Computed values

Compound & Method & Remark & Band offset VBM(film) − VBM(substrate) [eV] & Band offset CBM(film) − CBM(substrate) [eV] \\
\hline
Fm-3m Ba2MgWO6(100) on Fd-3m Ge(100) & r2SCAN+rVV10 with HSE06 band edges & - & -3.21 & 0.410 \\
magnesium fluoride (100)/tin selenide (100) [Pnma] & r2SCAN+rVV10 with HSE06 band edges & - & -6.94 & 1.71 \\
Pnma SrZrO3(001) on Cmc21 Sr2Nb2O7(010) & r2SCAN+rVV10 with HSE06 band edges & - & 0.280 & 1.53 \\
indium monoselenide (0001) [P6₃/mmc]/silicon (111) & r2SCAN+rVV10 with HSE06 band edges & - & 0.876 & 0.882 \\
rhombohedral alumina (0001)/iridium trifluoride (0001) & r2SCAN+rVV10 with HSE06 band edges & - & -1.06 & 3.91 \\
magnesium chloride (0001)/strontium fluoride (111) & r2SCAN+rVV10 with HSE06 band edges & - & 0.310 & -1.76 \\
P-4m2 AlInP2(100) [zincblende (110)] on F-43m InP(110) & r2SCAN+rVV10 with HSE06 band edges & - & -0.310 & 0.495 \\
Fm-3m KCl(110) on F-43m ErNiSb(110), fit 2 & r2SCAN+rVV10 with HSE06 band edges & 4f levels left out & -5.60 & 0.598 \\
tetragonal barium titanate (100)/zinc gallate (100) & r2SCAN+rVV10 with HSE06 band edges & - & 1.86 & 0.728 \\
Fd-3m Ge(111) on P-3m1 La2O3(01-11), fit 2 & r2SCAN+rVV10 with HSE06 band edges & - & 3.37 & -1.24 \\
calcium sulfide (100)/indium phosphate (010) & r2SCAN+rVV10 with HSE06 band edges & - & 2.63 & 1.50 \\
lithium iodide (100)/silver indium sulfide (110), fit 2 & r2SCAN+rVV10 with HSE06 band edges & - & -0.432 & 3.08 \\